Calculated properties

crystal & space group & case & theory & remark & quadrupole coupling eQVzz/h of ²⁷Al [MHz] & net spin on the atom (in its Voronoi cell) [electrons] \\
\hline
wurtzite aluminium nitride & P6$_3$mc, no. 186 & Ge-Sc pair ($\mathrm{Ge_{Al}}$–$\mathrm{Sc_{Al}}$), charge 0, spin 1/2, about C1 symmetry, nucleus: Al with 4 N at 1.88 to 1.89 Å, 3.17 Å from the atom with the most spin & DD-PBE0 on HSE06 geometries & this charge is never the stable one & 1.70 & 0.013 \\
α-Al2O3 & R-3c & interstitial Ni, charge +1, spin 1/2, about Ci symmetry, nucleus: Al with 6 O at 1.83 to 1.99 Å, 3.7 Å from the atom with the most spin, mean of 2 alike & PBEsol on HSE06 geometries & - & -3.73 & 0.000 \\